Computed values

Formula	Symmetry	Case	Method	Remark	Result
wurtzite SiGe	P63mc	(10-10) surface, 10.2 Å film, hydrogen-capped	HSE06@PBE	-	E_vac − E_VBM 4.77 eV
monoclinic Se₄TaW	C2/m	two-dimensional structure, 1 layer	DFT-LDA	-	workfunction 5.66 eV
CuI₂O₂Sr₂	-	two-dimensional structure	GGA-PBE	-	workfunction 6.13 eV
orthorhombic BaOSZn	Cmcm	(100) surface plane, 7.8 Å film	optB88-vdW	doubtful: it includes the strain energy of another functional's geometry	surface energy γ 1.06 J/m²